* 4H-SiC (P63mc), Ca on Si's site, on the 2a site with 4 C neighbours at a mean 1.88 Å: HSE06 hybrid DFT (remark: this charge state isn't settled) nearest-neighbor Ca-C distance (charge state +2) 2.26 Å, Ca dopant offset from the lattice site at q = +2 0.11 Å